DFT results

1. amorphous HfO2 with 6.7 OH per nm², reaction Hf(NMe2)4 → HfC8H24N4(H)* (in which the surface's O-H bond parts, with what it took from the surface in brackets; Hf(NMe2)4 = tetrakis(dimethylamido)hafnium) at a full inhibitor layer of phenylphosphonic acid (bound by PhPO3H2 + OH* → PC6H5O3* + H* + H2O; 3.3 per nm²), 1.19 nm² cell: r2SCAN+rVV10 (remark: one patch of a glass that a learned potential made) reacting N···H separation at the transition state 1.35 Å, reacting O···H separation at the transition state 1.22 Å
2. α-cristobalite SiO2(101) with 4.9 OCH3 per nm², reaction OMe* + MoCl5 → Cl* + MoCl4(OMe), 1.63 nm² cell, gas at 10 Pa: transition-state theory on r2SCAN+rVV10 (remark: this method missed its lab check on sticking probabilities; an approximate top, which may be no true saddle; with estimated vibrations) activation energy for reaction out of the adsorbed state from the Arrhenius equation at 250 °C 1.23 eV, base-10 logarithm of the Arrhenius A factor for reaction from the adsorbed precursor state in s⁻¹ at 250 °C 11.5, lg(k/s⁻¹) for the reaction starting from the adsorbed state, 250 °C -0.3, log10 of the back-reaction rate constant in s⁻¹ at 250 °C 0.5, log10 of the reactive sticking probability at 250 °C -11.1
3. a-InGaZnO₄ (6.9 OH/nm²), (cyclopentadienyl)tris(dimethylamido)hafnium adsorbed, 1.16 nm² surface unit cell: optB88-vdW//r2SCAN+rVV10 (remark: not checked against measurements; one patch of a glass that a learned potential made; the slab has a lower form) non-dissociative adsorption energy (negative if bound) -2.57 eV
4. bare (0001) face of cobalt, reaction C4H9S* + H2 → BuSH + H* at a full inhibitor layer of butanethiol (bound by BuSH → C4H9S* + ½ H2; 6.1 per nm²), 1.47 nm² slab cell, gas phase at 10 Pa: transition-state theory on optB88-vdW//r2SCAN+rVV10 (remark: r2SCAN+rVV10 missed its lab check on layers' densities and losses; a higher saddle may lie on the way; a lower path may exist; the saddle may be that of another motion) log10 of the back-reaction rate constant in s⁻¹ at 250 °C 8.4, log10 of the reactive sticking probability at 250 °C -14.6
5. amorphous Si3N4 with 4.3 NH2 and 4.3 NH per nm², bis(ethylcyclopentadienyl)ruthenium adsorbed on a full inhibitor layer of pinacolborane (bound by HBpin + H* → BC6H12O2* + H2; 1.7 per nm²), 1.16 nm² cell, gas at 10 Pa: transition-state theory on HSE06-D3(BJ)//r2SCAN+rVV10 (remark: not checked against measurements; one patch of a glass that a learned potential made; the slab has a lower form; with estimated vibrations) log10 of the equilibrium fractional coverage by the intact molecule at 250 °C, ignoring reactions -7.7
6. bare (0001) face of ruthenium, Si(NCO)4 adsorbed, 1.01 nm² surface unit cell: transition-state theory on r2SCAN+rVV10 Arrhenius activation energy of molecular desorption at 250 °C 2.89 eV, log10 of the attempt frequency for molecular desorption in s⁻¹ at 250 °C 23.0, log10 of the rate coefficient for molecular desorption in s⁻¹ at 150 °C -11.5, log10 of the rate coefficient for molecular desorption in s⁻¹ at 250 °C -4.9, log10 of the rate coefficient for molecular desorption in s⁻¹ at 350 °C -0.5, log10 of the rate coefficient for molecular desorption in s⁻¹ at 450 °C 2.7
7. bare (100) face of copper, reaction MoCl5 → MoCl4* + Cl* at a full inhibitor layer of (dimethylamino)trimethylsilane (bound by SiMe3(NMe2) → SiC5H14N* + ½ H2; 2.0 per nm²), 1.01 nm² slab cell, gas phase at 10 Pa: transition-state theory on rev-vdW-DF2//r2SCAN+rVV10 (remark: not checked against measurements; an unconfirmed saddle; the adsorbed precursor is ionized, so this holds only at about one per cell; with estimated vibrations) log10(r_net / s⁻¹) per site at 250 °C, competing reactions neglected 4.1, log10(r_net / s⁻¹) per site at 400 °C, competing reactions neglected 1.1, log10(r_net / s⁻¹) per site at 550 °C, competing reactions neglected -1.5
8. Si(100)-(2×1) surface with one OH and one H per dimer and all OH groups aligned on one side of the row, reaction O-H* + Ru(dmbd)(CO)3 → O-Ru(CO)3(dmbd·H)* (Ru(dmbd)(CO)3 = tricarbonyl(2,3-dimethylbutadiene)ruthenium), 1.18 nm² slab cell, gas phase at 10 Pa: transition-state theory on HSE06-D3(BJ)//r2SCAN+rVV10 (remark: r2SCAN+rVV10 missed its lab check on sticking probabilities; the saddle may be that of another motion) activation energy for reaction out of the adsorbed state from the Arrhenius equation at 250 °C 1.33 eV, lg(k/s⁻¹) for the reaction starting from the adsorbed state, 250 °C -0.3, log10 of the back-reaction rate constant in s⁻¹ at 250 °C 4.4, log10 of the forward rate per site in s⁻¹ at 250 °C, ignoring the reverse reaction -8.2